Simulation summary

Compound & Case & Functional & Remark & Result \\
\hline
hydrogen-terminated Si$_{0.5}$Ge$_{0.5}$(100) (2×1 reconstruction, one hydrogen atom at each end of every dimer) & band of the skeletal bend at Mo bonded to Cl, two O and Si (mixed with the Mo-Cl stretch of Cl bonded to Mo; one mode per cell) at the reacting site after the step Si-H* + MoO2Cl2 → Si-MoO2Cl* + HCl, A$_{cell}$ = 1.2 nm² & rev-vdW-DF2 & not checked against measurements; one random arrangement of the alloy; the product may have lower forms & IR band intensity per simulation cell (electric field along the surface normal) 0.0 km/mol \\
cleavage of the Si–O bond by HF in water for the Si(OH)$_2$F-OSiH$_3$ cluster model of SiO$_2$ & extra explicit waters: 3, etchant: 1 M, mechanism: associative & PBE0-D3(BJ)/SMD//B3LYP-D4 & this method missed its lab check & ΔG of the reactant complex vs. separated reactants (25 °C) 11.5 kJ/mol; ΔG‡(TS1) relative to separated reactants (Si–F formation + 2 H transfers, 25 °C) 42.5 kJ/mol; free energy of intermediate 1 (adduct) at 25 °C with respect to the separated reactants 28.2 kJ/mol; relative free energy at 25 °C of the adduct formed as the second intermediate, with the sum of the isolated reactants set to zero 36.5 kJ/mol; TS3 free energy vs. free reactants (Si-O bond rupture, 25 °C) 45.0 kJ/mol; product-complex free energy at 25 °C, referenced to the free reactants 12.0 kJ/mol \\
wurtzite Al$_{0.67}$Sc$_{0.33}$N containing 2.08 at.% lanthanum relative to total cations & zero stress, single Al$_{31}$Sc$_{16}$LaN$_{48}$ SQS, monodomain state & r²SCAN+rVV10 & not checked against measurements & e33 piezoelectric coefficient 2.54 C/m2; e31 piezoelectric coefficient -0.70 C/m2; e15 piezoelectric coefficient -0.31 C/m2; effective e$_{31}$ of a clamped film -2.29 C/m2 \\
Hf$_{0.5}$Zr$_{0.5}$O$_2$:Fe (Pca2₁, 12.5% cation-site substitution, 3.12% of O sites vacant for charge balance) & stress-free, one SQS (Hf$_{14}$Zr$_{14}$Fe$_4$O$_{62}$), homogeneous switching, polar layers become spacers and spacers become polar & r²SCAN+rVV10 & not checked against measurements; an electronic state is unsure & transition-state energy for polarization switching, relative to the initial polar state 70.7 meV per formula unit; energy of the switched state relative to the initial state, with the dopant sites unchanged 44.6 meV per formula unit; P$_s$ = ΔP/2 along the c axis 44.5 μC/cm² \\
sodium–aluminum neutral-atom pair in isolation & lowest state found, referenced to the free atoms & scalar-relativistic PBE0 & not checked against measurements & V(r = 0.35 Å) 962.1 eV; V(r = 0.4 Å) 689.4 eV; V(r = 0.45 Å) 513.5 eV; V(r = 0.5 Å) 397.2 eV; V(r = 0.6 Å) 260.8 eV; V(r = 0.7 Å) 157.5 eV \\
CH$_3$-terminated amorphous SiO$_2$ (4.1 Si-CH$_3$ nm⁻²) & O atom (in a molecule with no bond to the surface; bonded to C and Si; one of 4 alike) of intact adsorbed Si(OEt)4, coverage = 0.69/nm2 & r²SCAN on r²SCAN+rVV10 geometries & one small patch, and a learned potential made the glass & initial-state Bader charge of O (no core hole) -1.40 e; Bader charge of O with the core hole (hole charge included) -0.79 e; ΔN$_{Bader}$ of the adsorbate (core-hole state minus ground state, overestimates charge transfer) 0.04; difference between the highest and lowest initial-state O 1s shifts of like atoms 0.10 eV \\
gaseous S2F2 & name: disulfur difluoride & PBE0-D3(BJ)//ωB97X-D3(BJ) & not checked against measurements & anion VDE 3.24 eV \\
aqueous half-reaction [CuF3(H2O)]⁻ + e⁻ ⇌ [CuF3]²⁻ + H2O & - & ωB97M-V/SMD//B3LYP-D4 with no outer waters and a literature proton hydration energy & this method missed its lab check; the method's mean absolute error on like measurements is 0.49 V & standard potential E° vs. SHE -0.41 V \\
gaseous Rh(hfac)(CO) & name: carbonyl(hexafluoroacetylacetonato)rhodium & binary-encounter-Bethe (BEB) theory on Hartree-Fock orbitals with an ωB97M-V threshold & not checked against measurements; Hartree-Fock's electronic state may differ from DFT's & total electron-impact ionization cross section at 10 eV 0.350 Å²; total electron-impact ionization cross section at 12 eV 0.922 Å²; total electron-impact ionization cross section at 15 eV 2.13 Å²; total electron-impact ionization cross section at 20 eV 4.73 Å²; total electron-impact ionization cross section at 30 eV 11.3 Å²; total electron-impact ionization cross section at 50 eV 18.7 Å² \\
SiHI$_2$* → SiI$_2$* + H* on Mo(111) & - & optB88-vdW//rev-vdW-DF2 & the same calculation in rev-vdW-DF2 missed its lab check; the path may rise further; only an estimate, as no saddle converged; further bonds break past the saddle & reaction barrier measured from the adsorbed reactant 0.00 eV \\
Si & point defect B$_{i}$, total magnetization (μB): 1 for q = 0, 0 for q = -1 & DD-r²SCAN & one charge is never the lowest (negative U); such values missed their lab check & vertical emission energy for recombination of a conduction band electron with the defect in charge state 0 0.12 eV; vertical photoionisation energy for electron release from charge state -1 0.59 eV; vertical emission energy for recombination of a valence band hole with the defect in charge state -1 0.56 eV; vertical excitation energy from the VBM to the defect level, initial charge state 0 1.03 eV \\
gas-phase reaction BiH2(NiPr2) → BiH2 + NiPr2 & - & a collision-limit estimate on PBE0-D3(BJ) & not checked against measurements & upper-bound log10 k(p→∞) at 200 °C, with k in s⁻¹ 2.7; upper-bound log10 k(p→∞) at 300 °C, with k in s⁻¹ 5.5; upper-bound log10 k(p→∞) at 400 °C, with k in s⁻¹ 7.4 \\